DFT results

Q: What does GGA-PBEsol give for tetragonal Pb2GaNbO6 (I4/m)?
A: The theoretical smallest direct gap is 2.546 eV.

Task: estimate the r2SCAN meta-GGA result for monoclinic Cs2HfCl4Br2 (C2/m).
Answer: theoretical smallest direct gap 4.198 eV

Task: estimate the HSE06 hybrid DFT result for triclinic K2SnSe3 (P-1) (ε_biax = -1% in the (001) plane).
Answer: theoretical smallest direct gap 2.649 eV

Experiment gives PbSe (rocksalt, Fm-3m) a smallest direct gap of 0.29 eV (300 K, direct).
Q: What does HSE06 hybrid DFT give for hexagonal lead selenide (PbSe) (P63mc)?
A: The theoretical smallest direct gap is 0.368 eV.

Task: estimate the HISS result for Ag3VTe4 (P-43m).
Answer: theoretical smallest direct gap 1.557 eV

Q: What does r2SCAN+rVV10 give for rhombohedral ZnIn2SnO6 (R3) (-2.4% strain applied along the [0001] axis)?
A: The theoretical smallest direct gap is 1.957 eV.

Q: What does r2SCAN meta-GGA give for rhombohedral CaAl2Sb2 (R-3m) (constrained to the CaAl2As2 lattice) (remark: doubtful: the gap is so narrow that the bands may be crossed or inverted)?
A: The theoretical smallest direct gap is 1.519 eV.

Q: What does HSE06+D3(BJ) give for hexagonal GeSiC2 (P-6m2) (+0.5% strain applied along the [11-20] axis)?
A: The theoretical smallest direct gap is 2.322 eV, the energy relative to the unstrained cell is 0.498 meV/atom and the uniaxial stress, positive in tension is 2.334 GPa.

Q: What does r2SCAN meta-GGA give for orthorhombic yttrium fluorosulfide (YSF) (Pnma) (ε_biax = -2% in the (001) plane)?
A: The theoretical smallest direct gap is 3.833 eV.

Q: What does HSE06 hybrid DFT give for rhombohedral SrMg2P2O8 (R-3) (constrained to the BaMg2P2O8 lattice)?
A: The theoretical smallest direct gap is 7.045 eV.

Task: estimate the DFT-LDA result for tetragonal GeSi3 (P-4m2) (uniaxially strained by +2.4% along [100], zero transverse strain).
Answer: theoretical smallest direct gap 0.260 eV

Task: estimate the DD-RSH-CAM+SOC result for rhombohedral Ga2Al2BAs5 (R3m).
Answer: theoretical smallest direct gap 0.717 eV

Task: estimate the DFT-LDA result for Ag3AsS2Te2 (C2) (on the lattice of Ag3SbS2Te2) (remark: doubtful: the gap is so narrow that the bands may be crossed or inverted).
Answer: theoretical smallest direct gap 0.045 eV

Q: What does GGA-PBEsol give for rhombohedral MgB2GeO6 (R-3) (ε_biax = +4.5% in the (11-20) plane)?
A: The theoretical smallest direct gap is 3.953 eV.

Task: estimate the TASK result for rhombohedral CdHg2ZnTe4 (R3m).
Answer: theoretical smallest direct gap 0.499 eV

Task: estimate the rSCAN result for antiperovskite Na3SeH.
Answer: theoretical smallest direct gap 3.659 eV

Task: estimate the DSH result for trigonal CsLiSnF6 (P312).
Answer: theoretical smallest direct gap 12.17 eV

Q: What does GW (G0W0@HSE06) give for cubic Cs2NaInH6 (Fm-3m) (at a pressure of 1.5 GPa)?
A: The theoretical smallest direct gap is 3.974 eV.

Task: estimate the evGW@r2SCAN result for orthorhombic La2WN4 (Fddd).
Answer: theoretical smallest direct gap 2.808 eV

Q: What does rSCAN give for tetragonal Ga5P2As2Sb (I-4m2)?
A: The theoretical smallest direct gap is 0.883 eV.

Q: What does HSE06 hybrid DFT give for rhombohedral MgHg3ZnTe5 (R3m)?
A: The theoretical smallest direct gap is 0.520 eV and the hole mass (harmonic mean over directions) is 0.126 m_e.

In experiments on unstrained Si3N4 (γ, spinel, Fd-3m), the band gap is 5.05 eV (direct).
Q: What does HSE06 hybrid DFT give for cubic silicon nitride (shear strain of +3.6% between the [001] and [110] directions)?
A: The theoretical smallest direct gap is 4.327 eV.

Task: estimate the HISS result for rhombohedral cesium hexafluoroiodate(V) (CsIF6) (R-3).
Answer: theoretical smallest direct gap 5.814 eV

Task: estimate the HSE06+D3(BJ) result for trigonal W4S5Se3 (P3m1) (at a pressure of 0.5 GPa).
Answer: theoretical smallest direct gap 1.281 eV

Task: estimate the M05 result for rhombohedral In3Al2P4Bi (R3m).
Answer: theoretical smallest direct gap 0.920 eV

Task: estimate the B3LYP result for orthorhombic Al2GeO5 (Cmcm).
Answer: theoretical smallest direct gap 6.306 eV

Q: What does GGA-PBEsol give for Si5C3 (I-42m) (remark: doubtful: the gap is so narrow that the bands may be crossed or inverted)?
A: The theoretical smallest direct gap is 0.052 eV.

Q: What does rVV10 give for tetragonal K3H2F (I4/mmm)?
A: The theoretical smallest direct gap is 3.913 eV.

Q: What does DD-PBE0+SOC give for tetragonal In3Ga2Al2Sb7 (I-4m2)?
A: The theoretical smallest direct gap is 0.185 eV.

Q: What does HSEsol give for orthorhombic CsMgAgSe2 (Cmme) (constrained to the CsMgAgS2 lattice)?
A: The theoretical smallest direct gap is 2.975 eV.

Task: estimate the HISS result for orthorhombic Na4Au2PAs (Amm2).
Answer: theoretical smallest direct gap 0.961 eV, hole mass (harmonic mean over directions) 0.461 m_e, shear modulus (Hill average) 15.77 GPa, Young's modulus (Hill average) 40.92 GPa, Poisson's ratio (Hill average) 0.297 and longitudinal speed of sound in a polycrystal 3.149 km/s

Task: estimate the r2SCAN meta-GGA result for tetragonal Li2CdI4 (I-42m).
Answer: theoretical smallest direct gap 3.507 eV